With r2SCAN on HSE06 geometries, we obtain for Si incorporated on the Zr sublattice in monoclinic zirconia (charge +1, spin 1/2, about C1 symmetry, nucleus: Zr with 7 O at 2.04 to 2.30 Å, 3.51 Å from the atom with the most spin) (remark: the isotropic part is numerically unsure by about 3 MHz; the isotropic part lacks core polarization; in a test radical the isotropic part was over 25% off the all-electron value) an isotropic hyperfine parameter a for zirconium-91 of 3.25 MHz.